DFT results

Ca7TeBr12 (R-3, rhombohedral)
functional: r²SCAN+rVV10
minimum calcium–bromine bond distance d_min: 2.84 Å
minimum calcium–tellurium bond distance d_min: 3.11 Å

La3MgPt8 (R3m)
functional: r2SCAN meta-GGA
Pt–Pt nearest-neighbor distance: 2.70 Å
minimum magnesium–platinum bond distance d_min: 3.01 Å
minimum lanthanum–platinum bond distance d_min: 3.09 Å

Co2Fe15Nd2 (R-3m, rhombohedral)
functional: r2SCAN meta-GGA
Co–Co nearest-neighbor distance: 2.33 Å
Fe–Fe nearest-neighbor distance: 2.46 Å
minimum neodymium–iron bond distance d_min: 3.06 Å

Pd2MgBa (R-3m, rhombohedral)
functional: r2SCAN meta-GGA
minimum magnesium–palladium bond distance d_min: 2.69 Å
minimum barium–palladium bond distance d_min: 3.25 Å

NpCsCl6 (R-3m, rhombohedral)
functional: r²SCAN+U
minimum neptunium–chlorine bond distance d_min: 2.52 Å
minimum cesium–chlorine bond distance d_min: 3.74 Å

ZrMgSe2 (P6_3/mmc, hexagonal)
functional: r2SCAN meta-GGA
minimum magnesium–selenium bond distance d_min: 2.69 Å
minimum zirconium–selenium bond distance d_min: 2.77 Å

CoY6S4 (Cmcm, orthorhombic)
functional: r2SCAN meta-GGA
minimum yttrium–sulfur bond distance d_min: 2.72 Å
minimum yttrium–cobalt bond distance d_min: 2.83 Å

FeRbIO6 (P312, trigonal)
functional: r2SCAN meta-GGA
minimum iodine–oxygen bond distance d_min: 1.89 Å
minimum iron–oxygen bond distance d_min: 1.91 Å
minimum rubidium–oxygen bond distance d_min: 2.88 Å

Sr4CaAl9 (R-3m)
functional: r2SCAN meta-GGA
Al–Al nearest-neighbor distance: 2.69 Å
minimum strontium–aluminum bond distance d_min: 3.24 Å
minimum calcium–aluminum bond distance d_min: 3.68 Å

ScRu6Al5 (Immm)
functional: r2SCAN meta-GGA
minimum ruthenium–aluminum bond distance d_min: 2.57 Å
minimum scandium–ruthenium bond distance d_min: 2.67 Å

K3LaNp2Te6 (C2/m)
functional: r²SCAN+rVV10
minimum neptunium–tellurium bond distance d_min: 3.18 Å
minimum lanthanum–tellurium bond distance d_min: 3.23 Å
minimum potassium–tellurium bond distance d_min: 3.48 Å

Pb4Rb3F12 (Im-3, cubic)
functional: r2SCAN meta-GGA
minimum lead–fluorine bond distance d_min: 2.38 Å
minimum rubidium–fluorine bond distance d_min: 2.90 Å

C15H12O5 (P-1, triclinic)
functional: r²SCAN+rVV10
minimum hydrogen–oxygen bond distance d_min: 0.99 Å
minimum carbon–hydrogen bond distance d_min: 1.08 Å
minimum carbon–oxygen bond distance d_min: 1.25 Å
C–C nearest-neighbor distance: 1.38 Å

CuTiHf (P4/nmm, tetragonal)
functional: r2SCAN meta-GGA
minimum titanium–copper bond distance d_min: 2.65 Å
minimum hafnium–copper bond distance d_min: 2.87 Å

InPtCoHf (F-43m, cubic)
functional: r2SCAN meta-GGA
minimum cobalt–indium bond distance d_min: 2.79 Å
minimum hafnium–cobalt bond distance d_min: 2.79 Å
minimum hafnium–platinum bond distance d_min: 2.79 Å

AgSiBO4 (I-4, tetragonal)
functional: r2SCAN meta-GGA
minimum boron–oxygen bond distance d_min: 1.47 Å
minimum silicon–oxygen bond distance d_min: 1.63 Å
minimum silver–oxygen bond distance d_min: 2.38 Å

ZrInCuSe2S (Cmcm, orthorhombic)
functional: r2SCAN meta-GGA
minimum copper–sulfur bond distance d_min: 2.32 Å
minimum copper–selenium bond distance d_min: 2.41 Å
minimum zirconium–sulfur bond distance d_min: 2.61 Å
minimum indium–sulfur bond distance d_min: 3.13 Å

Nb3Mo2Pd (P4/mmm)
functional: r2SCAN meta-GGA
minimum niobium–molybdenum bond distance d_min: 2.73 Å
minimum niobium–palladium bond distance d_min: 2.83 Å

Os2Al3 (I4/mmm)
functional: r2SCAN meta-GGA
minimum osmium–aluminum bond distance d_min: 2.53 Å

CuGaS2O8 (C2/m, monoclinic)
functional: r2SCAN meta-GGA
minimum sulfur–oxygen bond distance d_min: 1.45 Å
minimum copper–oxygen bond distance d_min: 1.87 Å
minimum gallium–oxygen bond distance d_min: 1.94 Å

Ca6MgAl (I4/mmm)
functional: r2SCAN meta-GGA
minimum calcium–aluminum bond distance d_min: 3.32 Å
minimum calcium–magnesium bond distance d_min: 3.32 Å
Ca–Ca nearest-neighbor distance: 3.82 Å

Ag7As (Fm-3m)
functional: r2SCAN meta-GGA
Ag–Ag nearest-neighbor distance: 2.91 Å
minimum silver–arsenic bond distance d_min: 2.91 Å

SnIn3Au12 (Pmm2, orthorhombic)
functional: r2SCAN meta-GGA
Au–Au nearest-neighbor distance: 2.90 Å
minimum gold–indium bond distance d_min: 2.91 Å
minimum gold–tin bond distance d_min: 2.95 Å

Sn3Pt2NiSc3 (P-62m, hexagonal)
functional: r2SCAN meta-GGA
minimum nickel–tin bond distance d_min: 2.62 Å
minimum platinum–tin bond distance d_min: 2.77 Å
minimum scandium–platinum bond distance d_min: 2.88 Å

RuCs3O3 (Cmcm, orthorhombic)
functional: r²SCAN+rVV10
minimum ruthenium–oxygen bond distance d_min: 1.80 Å
minimum cesium–oxygen bond distance d_min: 2.94 Å

Na5NdW4O16 (I41/a)
functional: r2SCAN meta-GGA
minimum tungsten–oxygen bond distance d_min: 1.76 Å
minimum sodium–oxygen bond distance d_min: 2.28 Å
minimum neodymium–oxygen bond distance d_min: 2.44 Å

PrFrTe2 (R-3m, rhombohedral)
functional: r²SCAN+rVV10
minimum praseodymium–tellurium bond distance d_min: 3.22 Å
minimum francium–tellurium bond distance d_min: 3.86 Å

Mn2Te3Se (Pm, monoclinic)
functional: r²SCAN+rVV10
minimum manganese–selenium bond distance d_min: 2.50 Å
minimum manganese–tellurium bond distance d_min: 2.70 Å

WRb2Br4F2 (C2/m, monoclinic)
functional: r²SCAN+U+rVV10
minimum tungsten–fluorine bond distance d_min: 1.94 Å
minimum tungsten–bromine bond distance d_min: 2.57 Å
minimum rubidium–fluorine bond distance d_min: 2.88 Å

InHgNaCl6 (P-31c, trigonal)
functional: r²SCAN+rVV10
minimum indium–chlorine bond distance d_min: 2.53 Å
minimum mercury–chlorine bond distance d_min: 2.67 Å
minimum sodium–chlorine bond distance d_min: 2.80 Å

Cu8In3Sn (R3m)
functional: r2SCAN meta-GGA
Cu–Cu nearest-neighbor distance: 2.50 Å
minimum copper–indium bond distance d_min: 2.89 Å
minimum copper–tin bond distance d_min: 2.93 Å

NpCu3Rb2F12 (C2, monoclinic)
functional: r²SCAN+U+rVV10
minimum copper–fluorine bond distance d_min: 1.88 Å
minimum neptunium–fluorine bond distance d_min: 2.20 Å
minimum rubidium–fluorine bond distance d_min: 2.90 Å